First-principles data

Formula  Space group  Method  Modulus of rigidity [GPa]  Elastic modulus [GPa]  experiment
rhombohedral Mg3Al2Se6  R3, rhombohedral  r2SCAN+rVV10  17  45  -
tetragonal AgZn2GaSe4  I-42m, tetragonal  r2SCAN+rVV10  23  62.3  -
rhombohedral Ba3Bi2O8  R-3m, rhombohedral  DFT (r2SCAN)  21  56  -
CuZnCr4Se8  F-43m  DFT (r2SCAN)  29  78  -
Rb6O2Te  Fm-3m  DFT (r2SCAN)  10  24  -
rhombohedral SrCa2(PO4)2  R-3m, rhombohedral  DFT (r2SCAN)  46  120  -
cubic ordered Zr0.5Ti0.5W2  F-43m, cubic  DFT (r2SCAN)  94  248  -
Zr3Te2  I4/mmm  r2SCAN+rVV10  38  92  -
rhombohedral Y4Mg3Tl  R-3m, rhombohedral  DFT (r2SCAN)  30  74  -
half-Heusler LiMgSb  -  r2SCAN+rVV10  10  28  -
monoclinic P  C2/m, monoclinic  r2SCAN+rVV10  4  10  P (white, I-43m): shear modulus 1.77 GPa, Young's modulus 4.61 GPa
tetragonal Mn2VGe  I4/mmm, tetragonal  DFT (r2SCAN)  65  155  -